Simulation summary

Formula	Symmetry	Case	Theory	Remark	Result
Ba2Ag2ThSe5	C2/m	at 300 K	r²SCAN+rVV10	-	phonon frequency below which 50% of the heat is carried 26 cm⁻¹; phonon frequency below which 90% of the heat is carried 75 cm⁻¹
B1 yttrium mononitride	-	holes	r²SCAN + spin-orbit coupling	The undoped crystal's own electrons and holes change the coefficient by 10 μV/K or more up to 10¹⁸ per cm³ at 600 K and up to 10¹⁹ at 900 K, and the second set's often at heavier doping and lower temperature too. Those values, of which some even have their sign reversed, hang on the gap, and on giving electrons and holes the same relaxation time. r2SCAN usually makes a gap too narrow. HSE06 gives these bands a gap of 1.07 eV	maximum power factor divided by relaxation time at room temperature 11 ×10¹⁰ W/(m K² s); maximum power factor divided by relaxation time at 600 K 42 ×10¹⁰ W/(m K² s); maximum power factor divided by relaxation time at 900 K 98 ×10¹⁰ W/(m K² s)
EuSnF$_7$	P2$_1$	-	r²SCAN	-	one-dimensional r.m.s. amplitude of vibration of europium atoms at 0 K 0.032 Å; one-dimensional r.m.s. amplitude of vibration of tin atoms at 0 K 0.033 Å; one-dimensional r.m.s. amplitude of vibration of fluorine atoms at 0 K 0.070 Å
Cu3PS4	I-42m	-	r²SCAN	-	wavenumber shift per unit pressure of the highest-lying mode 6.9 cm-1/GPa; mode Grüneisen parameter of the highest-frequency phonon 1.31; min. Grüneisen γ (modes ≥ 50 cm-1) -0.1; K$_0$ 89 GPa